Compound; Symmetry; Case; Functional; Remark; Result
MgSnS2; R-3m, No. 166; at p = 2 GPa; DFT (LDA); -; DOS near E_F (about ±0.2 eV) 0.041 states/eV per atom
ZnPI; Cmcm, No. 63; -; DFT (LDA); -; DOS near E_F (about ±0.2 eV) 0.173 states/eV per atom
Hf4Al2CN; P-3m1; -; WC; -; DOS near E_F (about ±0.2 eV) 0.368 states/eV per atom
Hf2V2CN2; Imm2; -; BEEF-vdW; -; DOS near E_F (about ±0.2 eV) 0.606 states/eV per atom
CV2; P-3m1, No. 164; under uniaxial strain of +2.4% in the [11-20] direction, other dimensions fixed; rVV10; -; "DOS near E_F (about ±0.2 eV) 0.546 states/eV per atom; Fermi-surface average of v_F 2.064 10⁵ m/s; strain energy per atom 7.848 meV atom⁻¹; longitudinal stress in uniaxial tension (+) or compression (−) 9.562 GPa"
WMn2Pt; P4/mmm, No. 123; uniaxially strained by +0.8% along [110]; DFT (LDA); -; "DOS near E_F (about ±0.2 eV) 0.955 states/eV per atom; Fermi-surface average of v_F 3.358 10⁵ m/s; DOS spin polarization near E_F -12.50 %; largest single-site spin moment (m_max) 0.810 μ_B; strain energy per atom 0.973 meV atom⁻¹; longitudinal stress in uniaxial tension (+) or compression (−) 3.308 GPa"
CaRh3GaGe; P-6m2, No. 187; -; LDA (VWN); -; DOS near E_F (about ±0.2 eV) 0.464 states/eV per atom
Pb3HgSe4; P4/mmm, No. 123; -; DFT (r2SCAN); -; DOS near E_F (about ±0.2 eV) 0.107 states/eV per atom
TiNbRu3Ga; Amm2, No. 38; -; r2SCAN+D3(BJ)-ATM; -; DOS near E_F (about ±0.2 eV) 0.169 states/eV per atom
MgY2ScAs; P4/mmm, No. 123; -; BLYP; -; DOS near E_F (about ±0.2 eV) 1.270 states/eV per atom
NiIn2; Fm-3m, No. 225; lattice fixed to that of AuIn2; DFT (r2SCAN); -; "DOS near E_F (about ±0.2 eV) 0.539 states/eV per atom; Fermi-surface average of v_F 8.459 10⁵ m/s; largest single-site spin moment (m_max) 0.000 μ_B; polarization-averaged intraband plasma energy 6.591 eV; (ρλ)_avg over directions 9.949 10⁻¹⁶ Ω m²"
Zr2Zn2GaAl; P-6m2, No. 187; -; DFT (LDA); -; DOS near E_F (about ±0.2 eV) 0.379 states/eV per atom
HfIrRhIn; I-4m2, No. 119; -; DFT (r2SCAN); -; "DOS near E_F (about ±0.2 eV) 0.235 states/eV per atom; Fermi-surface average of v_F 7.989 10⁵ m/s; polarization-averaged intraband plasma energy 4.947 eV; c-axis unscreened plasma energy 8.149 eV; (ρλ)_avg over directions 16.98 10⁻¹⁶ Ω m²; basal-plane ρλ 111.4 10⁻¹⁶ Ω m²"
Pt7Ni; Fm-3m; -1% biaxial strain in the (001) plane; r2SCAN+rVV10; -; "DOS near E_F (about ±0.2 eV) 1.390 states/eV per atom; DOS spin polarization near E_F -30.19 %; largest single-site spin moment (m_max) 1.120 μ_B; strain energy per atom 2.886 meV atom⁻¹; direction-averaged in-plane stress σ_ip (positive for tension) -3.194 GPa"
InBPAs; Pmm2, No. 25; -; rev-vdW-DF2; -; DOS near E_F (about ±0.2 eV) 0.094 states/eV per atom
Ba2SrRuO6; I4/m, No. 87; (001) biaxial strain, ε_∥ = -1.5%, ε_⊥ = 0; SOGGA11; not the ground state; "DOS near E_F (about ±0.2 eV) 0.569 states/eV per atom; DOS spin polarization near E_F 94.97 %; largest single-site spin moment (m_max) 1.247 μ_B; strain energy per atom 4.936 meV atom⁻¹; direction-averaged in-plane stress σ_ip (positive for tension) -2.619 GPa"